Q: What does r2SCAN+D3(BJ)-ATM give for Ga$_3$W (Pmm2)?
A: The E$_{form}$ is 0.13 eV per atom.

Q: What does GFN1-xTB (tight binding) give for Si$_2$C$_3$ (I$\bar{4}$m2) (at 2.5 GPa)?
A: The V/N is 9.9 A^3/atom.

Q: What does vdW-DF2 give for PF$_5$ (P6$_3$/mmc) (at 0.5 GPa) (remark: without LO-TO splitting)?
A: The maximum zone-center phonon frequency (no LO-TO splitting) is 894 cm⁻¹.

Task: estimate the r²SCAN result for rock-salt ZrN (Fm-3m) (+6.75% shear strain between [001] and [110]).
Answer: mean nearest-neighbour distance 2.294 Å, min. N–1NN distance 2.294 Å and first-shell N bond distance (max.) 2.294 Å

Q: What does MACE-MPA-0 (machine-learned potential) give for ZnCdSi$_2$SbP$_3$ (P1) (at 4 GPa)?
A: The V/N is 21.6 A^3/atom.

Q: What does EAM (force field) give for Mo$_2$Ti (Cmcm)?
A: The bulk modulus K is 198 GPa.

Q: What does GGA-PBEsol give for ZnLuCa (I4mm)?
A: The electronic density of states near the Fermi level (within about 0.2 eV) is 0.909 states/eV per atom, the average band velocity magnitude at E$_F$ is 2.799 10⁵ m/s, the polycrystalline shear modulus in the Voigt-Reuss-Hill approximation is 26.57 GPa, the Young's modulus (Voigt–Reuss–Hill average) is 65.57 GPa, the single-crystal elastic constant C11 is 70.92 GPa and the single-crystal elastic constant C12 is 25.22 GPa.

Task: estimate the r²SCAN result for AlGa$_2$P$_2$As (P$\bar{3}$m1).
Answer: V/N 17.3 A^3/atom